Simulation summary

Within r2SCAN, Ba2BiVO6 (Cmc21) is found to have an elastic modulus c44 of 19.7 GPa, an elastic modulus c55 of 17.9 GPa and an elastic modulus c66 of 6.3 GPa.
Within r²SCAN+rVV10 and r²SCAN, HgZnSe2 (Pmn21) is found to have an elastic modulus c11 of 83.4 GPa, an elastic modulus c12 of 51.4 GPa, an elastic modulus c13 of 38.6 GPa, an elastic modulus c22 of 90.7 GPa, an elastic modulus c23 of 39.1 GPa and an elastic modulus c33 of 100 GPa.
HgZnTe2 (Pmc21) was studied in r²SCAN+rVV10 and r²SCAN, where its elastic modulus c44 equals 15.1 GPa, its elastic modulus c55 equals 14.8 GPa and its elastic modulus c66 equals 16.1 GPa.
the mercury tin selenide Hg2SnSe4 (I-4, No. 82) was studied in r²SCAN+rVV10 and r²SCAN, where its elastic modulus c11 equals 49.8 GPa, its elastic modulus c12 equals 34.1 GPa, its elastic modulus c13 equals 27.2 GPa, its elastic modulus c33 equals 43.7 GPa, its elastic modulus c44 equals 20.2 GPa and its elastic modulus c66 equals 28.2 GPa.
Ag3VSe2S2 (Cmm2, No. 35) was studied in r²SCAN+rVV10 and r²SCAN, where its elastic modulus c11 equals 33.9 GPa, its elastic modulus c12 equals 26.5 GPa, its elastic modulus c13 equals 12.6 GPa, its elastic modulus c22 equals 41.1 GPa, its elastic modulus c23 equals 15.1 GPa and its elastic modulus c33 equals 48.7 GPa.
Within r2SCAN, Ca3GeS4 (Pmm2) is found to have an elastic modulus c44 of 26.4 GPa, an elastic modulus c55 of 51.8 GPa and an elastic modulus c66 of 29.7 GPa.
Pb2TiO(SeO3)2ClF (P21, No. 4) was studied in r2SCAN, where its elastic modulus c44 equals 25.6 GPa, its elastic modulus c55 equals 24.5 GPa, its elastic modulus c66 equals 30.3 GPa, its elastic modulus c15 equals 8.0 GPa, its elastic modulus c25 equals 5.9 GPa and its elastic modulus c35 equals 5.9 GPa.
Within r2SCAN, YNbPt2Sn2 (Pmn21) is found to have an elastic modulus c44 of 63.6 GPa, an elastic modulus c55 of 67.7 GPa and an elastic modulus c66 of 54.8 GPa.
Within r2SCAN, Ca8N4S (F-43m, No. 216) is found to have an elastic modulus c11 of 63.9 GPa, an elastic modulus c12 of 50.1 GPa and an elastic modulus c44 of 27.9 GPa.
K3Cu(CN)4 (R3c, No. 161) was studied in r2SCAN, where its elastic modulus c11 equals 25.8 GPa, its elastic modulus c12 equals 10.8 GPa, its elastic modulus c13 equals 15.4 GPa, its elastic modulus c33 equals 36.3 GPa, its elastic modulus c44 equals 6.1 GPa and its elastic modulus c14 equals 1.4 GPa.
Within r2SCAN, the bismuth titanium oxide Bi2TiO5 (Cmc21, No. 36) is found to have an elastic modulus c44 of 35.3 GPa, an elastic modulus c55 of 36.3 GPa and an elastic modulus c66 of 58.2 GPa.
Mg2NbVO6 (R3) was studied in r²SCAN+U and HSE06, where its elastic modulus c11 equals 319 GPa, its elastic modulus c12 equals 137 GPa, its elastic modulus c13 equals 114 GPa, its elastic modulus c33 equals 296 GPa, its elastic modulus c44 equals 71.7 GPa and its elastic modulus c14 equals 7.2 GPa.
Within r²SCAN+rVV10 and r²SCAN, GaGeAsSe (P3m1, No. 156) is found to have an elastic modulus c11 of 118 GPa, an elastic modulus c12 of 26.8 GPa, an elastic modulus c13 of 14.1 GPa, an elastic modulus c33 of 26.3 GPa, an elastic modulus c44 of 10.8 GPa and an elastic modulus c14 of -6.2 GPa.
In2AlCrO6 (R3) was studied in r²SCAN+U and HSE06, where its elastic modulus c11 equals 376 GPa, its elastic modulus c12 equals 165 GPa, its elastic modulus c13 equals 117 GPa, its elastic modulus c33 equals 255 GPa, its elastic modulus c44 equals 102 GPa and its elastic modulus c14 equals 6.4 GPa.
Within r²SCAN+U and HSE06, the barium lutetium iron oxide BaLuFe4O7 (P21, No. 4) is found to have an elastic modulus c46 of -2.8 GPa.
Zr2Se3S (Pmn21, No. 31) was studied in r²SCAN+rVV10 and r²SCAN, where its elastic modulus c44 equals 6.5 GPa, its elastic modulus c55 equals 7.0 GPa and its elastic modulus c66 equals 47.1 GPa.
Te2SO4F6 (P212121, No. 19) was studied in r2SCAN, where its elastic modulus c44 equals 8.8 GPa, its elastic modulus c55 equals 7.1 GPa and its elastic modulus c66 equals 6.6 GPa.
Within r2SCAN, Cu2GaBSe4 (I-4) is found to have an elastic modulus c11 of 117 GPa, an elastic modulus c12 of 60.8 GPa, an elastic modulus c13 of 65.3 GPa, an elastic modulus c33 of 117 GPa, an elastic modulus c44 of 52.9 GPa and an elastic modulus c66 of 52.9 GPa.
Cu2HgSiSe2S2 (C2, No. 5) was studied in r2SCAN, where its elastic modulus c11 equals 108 GPa, its elastic modulus c12 equals 61.8 GPa, its elastic modulus c13 equals 47.6 GPa, its elastic modulus c22 equals 98.7 GPa, its elastic modulus c23 equals 62.5 GPa and its elastic modulus c33 equals 107 GPa.
BaZnSnF6 (P3) was studied in r2SCAN, where its elastic modulus c15 equals 3.5 GPa.
the copper vanadium oxide Cu3VO6 (Cmc21, No. 36) was studied in r²SCAN and HSE06, where its elastic modulus c11 equals 201 GPa, its elastic modulus c12 equals 34.6 GPa, its elastic modulus c13 equals 63.2 GPa, its elastic modulus c22 equals 60.6 GPa, its elastic modulus c23 equals 12.4 GPa and its elastic modulus c33 equals 166 GPa.
the calcium lanthanum hafnium oxide CaLa2HfO6 (R3, No. 146) was studied in r2SCAN, where its elastic modulus c15 equals 6.5 GPa.
W3MoTe2Se6 (P-6m2) was studied in r²SCAN+rVV10 and r²SCAN, where its elastic modulus c11 equals 184 GPa, its elastic modulus c12 equals 39.6 GPa, its elastic modulus c13 equals 11.1 GPa, its elastic modulus c33 equals 47.5 GPa and its elastic modulus c44 equals 16.5 GPa.
LaZrF7 (P21) was studied in r2SCAN, where its elastic modulus c11 equals 80.0 GPa, its elastic modulus c12 equals 49.2 GPa, its elastic modulus c13 equals 25.3 GPa, its elastic modulus c22 equals 51.1 GPa, its elastic modulus c23 equals 15.7 GPa and its elastic modulus c33 equals 110 GPa.